Computed values

## LaIr (space group P63/mmc), (10-10) surface, 15.4 Å film
DFT-PBEsol results
electron work function: 2.23 eV

## Ru₅Rh, (100)-oriented film, ~12 Å thick ({10-11} of the parent hexagonal lattice), outermost Ru replaced by Ni
HISS results
electron work function: 4.81 eV

## Co₄PtNi₂ (112̄0) surface (space group R3m, rhombohedral), t_film = 3.8 Å
EV93 results
electron work function: 4.01 eV

## EuPdP (space group P63/mmc), (11-20) surface, 6.2 Å film
hybrid DFT (HSE06) results
remark: doubtful: the cells may be in different spin or electronic states, so their differences needn't come from the stated change
electron work function: 3.88 eV

## ZnPS₃, substitutional Ag on the Zn site in a sheet, 1-in-6 replacement
DFT-PBEsol results
electron work function: 5.85 eV

## Sc₅SeS₅ (010) surface (space group P1̄, triclinic), t_film = 10.9 Å
r2SCAN+SOC results
electron work function: 3.40 eV

## PdCu4Zn5 (space group P4/mmm), (110) surface, 8.3 Å film
DFT-PBEsol results
remark: doubtful: the cells may differ in a second way, such as a distortion that only some of them made, so their differences needn't come from the stated change
electron work function: 4.74 eV

## Hf₃Si₂ (101) surface (space group P4/mbm, tetragonal), t_film = 6.4 Å
rev-vdW-DF2 results
electron work function: 3.91 eV

## Cs₂IrCl₄Br₂ (100) surface (space group I4/mmm, tetragonal), t_film = 14.8 Å
N12 results
electron work function: 5.86 eV

## BaY₃Ru (001) surface (space group Pmma, orthorhombic), t_film = 19.9 Å
hybrid DFT (HSE06) results
electron work function: 2.74 eV

## Nb₂Mo (001) surface (space group I4/mmm, tetragonal), t_film = 4.9 Å
DFT-PBEsol results
electron work function: 3.66 eV

## In₆GaSn₂ (100) surface (space group C2/m, monoclinic), t_film = 18.6 Å
BEEF-vdW results
electron work function: 4.23 eV